Formula; Symmetry; Theory; Calculated band gap [eV]
HgHfTiAg; #35; HISS+SOC; 0.0
MgHgZn₆S₄Se₄; #42; DD-r2SCANH+SOC; 2.6